Calculated properties

At the r2SCAN meta-GGA level, V₃C₂As (#194) shows a mean Bader effective charge QB of V of 1.43 e, a mean Bader effective charge QB of C of -1.70 e and a mean Bader effective charge QB of As of -0.89 e. At the r2SCAN meta-GGA level, Sc₆NiCu (#139) shows a mean Bader effective charge QB of Sc of 0.68 e, a mean Bader effective charge QB of Ni of -2.15 e and a mean Bader effective charge QB of Cu of -1.92 e. At the r2SCAN meta-GGA level, ScZrZnIn (#47) shows a mean Bader effective charge QB of Sc of 1.33 e, a mean Bader effective charge QB of Zr of 0.86 e, a mean Bader effective charge QB of Zn of -0.98 e and a mean Bader effective charge QB of In of -1.21 e. According to r2SCAN+rVV10, Cs₂MgSnBr₆ (#225) has a mean Bader effective charge QB of Cs of 0.87 e, a mean Bader effective charge QB of Mg of 1.71 e, a mean Bader effective charge QB of Sn of 1.24 e and a mean Bader effective charge QB of Br of -0.78 e. At the r2SCAN meta-GGA level, Au₅InTe (#123) shows a mean Bader effective charge QB of Au of -0.23 e, a mean Bader effective charge QB of In of 0.98 e and a mean Bader effective charge QB of Te of 0.17 e. According to r2SCAN meta-GGA, Rh₂ZnIn (#123) has a mean Bader effective charge QB of Rh of -0.59 e, a mean Bader effective charge QB of Zn of 0.46 e and a mean Bader effective charge QB of In of 0.72 e. At the r2SCAN+rVV10 level, CsTlIBr (#160) shows a mean Bader effective charge QB of Cs of 0.81 e, a mean Bader effective charge QB of Tl of 0.64 e, a mean Bader effective charge QB of I of -0.69 e and a mean Bader effective charge QB of Br of -0.76 e. According to r2SCAN meta-GGA, MgTiIrPt (#119) has a mean Bader effective charge QB of Mg of 1.61 e, a mean Bader effective charge QB of Ti of 1.59 e, a mean Bader effective charge QB of Ir of -1.61 e and a mean Bader effective charge QB of Pt of -1.59 e. At the r2SCAN+rVV10 level, CsTlGeSe₂S (#2) shows a mean Bader effective charge QB of Cs of 0.81 e, a mean Bader effective charge QB of Tl of 0.55 e, a mean Bader effective charge QB of Ge of 1.19 e, a mean Bader effective charge QB of Se of -0.83 e and a mean Bader effective charge QB of S of -0.89 e. According to r2SCAN meta-GGA, Ni2In-type MnFeGe (#194) has a mean Bader effective charge QB of Mn of 0.43 e, a mean Bader effective charge QB of Fe of 0.18 e and a mean Bader effective charge QB of Ge of -0.61 e. According to r2SCAN meta-GGA, BiPaV2O8 (I-4m2) has a mean Bader effective charge QB of Bi of 2.14 e, a mean Bader effective charge QB of Pa of 2.98 e, a mean Bader effective charge QB of V of 2.09 e and a mean Bader effective charge QB of O of -1.16 e. According to r2SCAN+rVV10, Sr₂NiIrGe₂ (#72) has a mean Bader effective charge QB of Sr of 1.20 e, a mean Bader effective charge QB of Ni of -0.19 e, a mean Bader effective charge QB of Ir of -0.95 e and a mean Bader effective charge QB of Ge of -0.63 e.